DFT results

PBEsol run on grain boundary diffusion of Sb along the Σ5 (210)[001] symmetric tilt grain boundary in fcc Ir (remark: the same calculation in r2SCAN missed its lab check) finished: Q ∥ [001] (incl. any defect formation) = 2.59 eV, Q ∥ [1-20] (incl. any defect formation) = 3.08 eV, minimum activation energy over directions, referenced to bulk diffusion = -1.50 eV, segregation-corrected activation energy difference, Qgb + E_seg − Q_bulk (easiest direction) = -2.77 eV
r2SCAN run on Ta self-diffusion along the Σ7 (321)[-111] symmetric tilt grain boundary in bcc Ta (remark: this method missed its lab check) finished: Q ∥ [1-45] (incl. any defect formation) = 2.73 eV
RPBE run on boundary diffusion of Ir in hcp Ru along the (10-11)[1-210] symmetric tilt boundary (remark: the same calculation in r2SCAN missed its lab check) finished: Q ∥ [1-210] (incl. any defect formation) = 3.59 eV, Q ∥ [10-1-2] (incl. any defect formation) = 4.28 eV, minimum activation energy over directions, referenced to bulk diffusion = -1.43 eV, segregation-corrected activation energy difference, Qgb + E_seg − Q_bulk (easiest direction) = -1.44 eV
PBEsol run on diffusive transport of magnesium along the Σ3[1-10](111) symmetric tilt GB in molybdenum (bcc) (remark: the same calculation in r2SCAN missed its lab check) finished: Q ∥ [1-10] (incl. any defect formation) = 2.55 eV, Q ∥ [11-2] (incl. any defect formation) = 2.55 eV, minimum activation energy over directions, referenced to bulk diffusion = -1.60 eV, segregation-corrected activation energy difference, Qgb + E_seg − Q_bulk (easiest direction) = -2.10 eV
RPBE run on grain boundary diffusion of C along the Σ5 (210)[001] symmetric tilt grain boundary in fcc Cu (remark: the same calculation in r2SCAN missed its lab check) finished: Q ∥ [001] (incl. any defect formation) = 0.46 eV, Q ∥ [1-20] (incl. any defect formation) = 0.71 eV, minimum activation energy over directions, referenced to bulk diffusion = -0.60 eV, segregation-corrected activation energy difference, Qgb + E_seg − Q_bulk (easiest direction) = -1.13 eV
r2SCAN run on Cu diffusion along the coincidence interface of Ru(0001) with N-terminated WC-type TaN(0001), 16:13 heterointerface supercell, azimuthal angle 13.9°, misfit strain of 2.2% and 2.2% accommodated in TaN (remark: this method missed its lab check; an idealized interface; not relaxed in its magnetic state) finished: Q ∥ [2-1-10] (incl. any defect formation) = 2.54 eV, Q ∥ [01-10] (incl. any defect formation) = 2.54 eV, minimum activation energy over directions, referenced to bulk diffusion = -2.20 eV, segregation-corrected activation energy difference, Qgb + E_seg − Q_bulk (easiest direction) = -3.10 eV
r2SCAN run on magnesium grain boundary diffusion in fcc rhodium at the Σ9 (221)[1-10] symmetric tilt GB (remark: this method missed its lab check) finished: Q ∥ [1-10] (incl. any defect formation) = 2.05 eV, Q ∥ [11-4] (incl. any defect formation) = 2.58 eV, minimum activation energy over directions, referenced to bulk diffusion = -1.55 eV, segregation-corrected activation energy difference, Qgb + E_seg − Q_bulk (easiest direction) = -1.72 eV
PBEsol run on diffusive transport of nitrogen along the Σ3[1-10](111) symmetric tilt GB in tungsten (bcc) (remark: the same calculation in r2SCAN missed its lab check) finished: Q ∥ [1-10] (incl. any defect formation) = 2.48 eV, Q ∥ [11-2] (incl. any defect formation) = 2.48 eV, minimum activation energy over directions, referenced to bulk diffusion = 1.72 eV, segregation-corrected activation energy difference, Qgb + E_seg − Q_bulk (easiest direction) = -1.46 eV
r2SCAN run on S hopping along the Cu/TiN coincidence interface (Cu(111) ∥ TiN(111), N-terminated), 4:3 heterointerface supercell, azimuthal angle 30°, misfit strain of -2.4% and -2.4% accommodated in TiN (remark: this method missed its lab check; an idealized interface) finished: Q ∥ [-101] (incl. any defect formation) = 0.61 eV, Q ∥ [1-21] (incl. any defect formation) = 0.61 eV, minimum activation energy over directions, referenced to bulk diffusion = -0.87 eV, segregation-corrected activation energy difference, Qgb + E_seg − Q_bulk (easiest direction) = -0.99 eV
RPBE run on H diffusion along the coincidence interface between Mo (110) and the Ti-terminated (111) face of TiN, 14:13 heterointerface supercell, azimuthal angle 0.8°, misfit strain of 0.2% and -2.7% accommodated in TiN (remark: the same calculation in r2SCAN missed its lab check; an idealized interface) finished: Q ∥ [-111] (incl. any defect formation) = 0.59 eV, Q ∥ [1-12] (incl. any defect formation) = 0.59 eV, minimum activation energy over directions, referenced to bulk diffusion = 0.44 eV, segregation-corrected activation energy difference, Qgb + E_seg − Q_bulk (easiest direction) = -0.53 eV